Computed values

r²SCAN predicts that Ga2MoO5 (P-1) has a net magnetic moment μ of 0.00 μ_B/atom.

r²SCAN gives KCu2Cl4F (P21/m) a net magnetic moment μ of 0.00 μ_B/atom.